Computed values

Sr2Sc2(B2O5)(BO3)2 (space group P-1); DFT (r2SCAN); shear modulus 52.7 GPa; E-modulus 137 GPa; Poisson ratio (ν) 0.30; mass density 3.65 g/cc; bulk modulus under hydrostatic loading 102 GPa; elastic anisotropy (universal index) 2.1